Calculated properties

| Formula | Symmetry | Functional | Result |
|---|---|---|---|
| Ag3Zn8AuSc4O16 | No. 164 | r2SCAN, averaged at 300 K, over all directions | ⟨mh*⟩ 2.13 m0 |
| SbO(SO4)F | P21/c | r2SCAN+rVV10, averaged at 300 K | ⟨mh*⟩ 5.10 m0 |
| Ga(OH)2F | No. 2 | r2SCAN, averaged at 300 K, over all directions | ⟨mh*⟩ 5.73 m0 |
| cubic perovskite SrSiO3 | - | r2SCAN, averaged at 300 K, over all directions | ⟨mh*⟩ 1.58 m0 |
| Zn(OH)Cl | No. 186 | r2SCAN+rVV10, averaged at 300 K | ⟨mh*⟩ 2.85 m0 |
| GaAsO4 | No. 13 | r2SCAN+rVV10, averaged at 300 K | ⟨mh*⟩ 4.67 m0 |
| Cm3TaO7 | Cmcm | r2SCAN+rVV10, without spin-orbit coupling, averaged at 300 K, over all directions | ⟨mh*⟩ 22.45 m0 |
| HgBeS2 | No. 122 | r2SCAN, averaged at 300 K, over all directions | ⟨mh*⟩ 0.90 m0 |
| LiDyO2 | No. 62 | r2SCAN+rVV10, without spin-orbit coupling, averaged at 300 K, over all directions | ⟨mh*⟩ 3.87 m0 |
| Mg4ZnS5 | No. 4 | r2SCAN, averaged at 300 K, over all directions | ⟨mh*⟩ 1.50 m0 |
| ZnBeS2 | No. 29 | r2SCAN, averaged at 300 K, over all directions | ⟨mh*⟩ 1.07 m0 |
| SbO(AsO4) | No. 19 | r2SCAN, without spin-orbit coupling, averaged at 300 K, over all directions | ⟨mh*⟩ 7.52 m0 |
| BaSiO3 | No. 194 | r2SCAN, averaged at 300 K, over all directions | ⟨mh*⟩ 3.10 m0 |
| Sr7Sn23Sb2O32 | No. 1 | a calculation of effective masses (r2SCAN on HSE06's structure, without spin-orbit coupling) | ⟨mh*⟩ 6.54 m0; smallest principal effective mass of holes 2.46 m0; hole DOS mass 5.81 m0; energy separation to the next band at the valence band maximum 1.40 eV; smallest separation ΔE_min to the next band for near-edge hole states 1.11 eV; depth of the highest opposite-spin valence state below the valence band maximum 0.00 eV |
| DyAg3Te3 | No. 148 | r2SCAN+rVV10, averaged at 300 K | ⟨mh*⟩ 0.42 m0 |
| ZnBe4S5 | No. 4 | r2SCAN, averaged at 300 K, over all directions | ⟨mh*⟩ 1.04 m0 |
| AgBe2AlO4 | No. 166 | a calculation of effective masses (r2SCAN on HSE06's structure, without spin-orbit coupling) | ⟨mh*⟩ 1.21 m0; smallest principal effective mass of holes 0.95 m0; effective hole mass mh* along the direction of largest mass 2.66 m0; hole DOS mass 5.55 m0; energy separation to the next band at the valence band maximum 2.01 eV; smallest separation ΔE_min to the next band for near-edge hole states 1.78 eV |
| Y4Al4O11 | No. 1 | r2SCAN, averaged at 300 K, over all directions | ⟨mh*⟩ 1.19 m0 |
| BaSnF6 | R-3 | r2SCAN, averaged at 300 K, over all directions | ⟨mh*⟩ 17.00 m0 |
| LiZnBeAlS4 | No. 7 | r2SCAN, averaged at 300 K, over all directions | ⟨mh*⟩ 1.53 m0 |
| CsTbMgTe3 | No. 63 | r2SCAN+rVV10, without spin-orbit coupling, averaged at 300 K, over all directions | ⟨mh*⟩ 0.57 m0 |
| GaVI2Cl | No. 63 | r2SCAN+rVV10, without spin-orbit coupling, averaged at 300 K, over all directions | ⟨mh*⟩ 1.51 m0 |
| Na4MoO4Te | No. 111 | r2SCAN+rVV10, without spin-orbit coupling, averaged at 300 K, over all directions | ⟨mh*⟩ 1.36 m0 |
| Cs2Rb3Na2Ag8V5O20 | No. 23 | r2SCAN+rVV10, without spin-orbit coupling, averaged at 300 K, over all directions | ⟨mh*⟩ 2.13 m0 |
| Hg3CdSn4(BO3)8 | No. 148 | r2SCAN+rVV10, averaged at 300 K | ⟨mh*⟩ 2.65 m0 |
| MgSnF6 | No. 148 | r2SCAN, averaged at 300 K, over all directions | ⟨mh*⟩ 12.05 m0 |
| NaLi5MgTe4 | No. 63 | r2SCAN+rVV10, without spin-orbit coupling, averaged at 300 K, over all directions | ⟨mh*⟩ 1.07 m0 |
| Na2SrTeI2 | No. 72 | r2SCAN+rVV10, without spin-orbit coupling, averaged at 300 K, over all directions | ⟨mh*⟩ 1.09 m0 |
| Ga(NH2)F2 | P212121 | r2SCAN, averaged at 300 K, over all directions | ⟨mh*⟩ 1.55 m0 |
| Be2Si2C3 | No. 119 | r2SCAN, averaged at 300 K, over all directions | ⟨mh*⟩ 0.53 m0 |
| Cd(OH)F | Pnma | r2SCAN+rVV10, averaged at 300 K | ⟨mh*⟩ 1.81 m0 |
| Ca4Bi2O9 | No. 165 | r2SCAN, averaged at 300 K, over all directions | ⟨mh*⟩ 3.89 m0 |